Computed values

Task: estimate the r²SCAN+rVV10 on rev-vdW-DF2 geometries result for an ordered monolayer of the sulfonic acid C18H38O3S (R-SO3H → RSO3* + H*, R = octadecyl, H* on a surface anion) on bare hex-La2O3(0001) (remark: this kind of calculation missed its lab check; at one density or more, includes a rearrangement of the surface).
Answer: energetically most favorable coverage on a per-molecule basis (out of 2.99, 3.74 and 4.99) 2.99 molecules/nm²

Task: estimate the rev-vdW-DF2 result for an ordered monolayer of the carboxylic acid C13H10O2 (R-COOH → RCOO* + H*, R = biphenyl-4-yl, H* on a surface anion) on unfunctionalized GaN(10-10) (remark: this kind of calculation missed its lab check).
Answer: energetically most favorable coverage on a per-molecule basis (out of 2.43, 3.04 and 4.06) 3.04 molecules/nm²

Task: estimate the BEEF-vdW on rev-vdW-DF2 geometries result for an ordered monolayer of the thiol C11H25NS (R-SH → RS* + ½ H2, R = 11-aminoundecyl) on clean Rh(111) single-crystal surface (remark: this kind of calculation missed its lab check).
Answer: energetically most favorable coverage on a per-molecule basis (out of 4.02, 4.6 and 5.36) 5.36 molecules/nm²

Task: estimate the optB88-vdW on rev-vdW-DF2 geometries result for an ordered monolayer of the amine C10H6F17N (R-NH2 → RNH2*, R = 1H,1H,2H,2H-perfluorodecyl) on clean wz-ZnO(10-10) surface (remark: this kind of calculation missed its lab check).
Answer: energetically most favorable coverage on a per-molecule basis (out of 1.99, 2.39 and 2.98) 1.99 molecules/nm²